SiO2(101) (α-cristobalite, single SiOH: 4.9 nm⁻²), C atom (in C6H15HfO3; bonded to H, O and 2 C; one of 2 alike) of the adsorbed product of the step O-Hf(OiPr)3* + H2O → O-Hf(OH)(OiPr)2* + iPrOH (earlier: Hf(OiPr)4 monomer binds at O-H and loses OiPr as iPrOH), coverage 0.61 per nm² / r2SCAN+rVV10 (remark: the product may have lower forms) / length of the C–H bond: 1.10 Å / length of the C–O bond: 1.42 Å / d(C–C): 1.52 Å / height h above the top non-H atom of the adsorbate-free slab: 3.0 Å